Simulation summary

Task: estimate the r²SCAN result for the Mo₂SnO₈ (010) surface in P2/c.
Answer: surface energy 0.23 J/m2

Q: What does r²SCAN give for the (100) surface of LaHfPd6 in Fm-3m?
A: The work function is 4.08 eV.